Calculated properties

r2SCAN+rVV10 predicts that the (11-28) facet of MgPo (space group P6_3/mmc) has a surface energy of 0.45 J/m².

r2SCAN+D4 gives the (001) facet of NbMo7AsSe (space group P4mm) a surface energy of 0.28 J/m².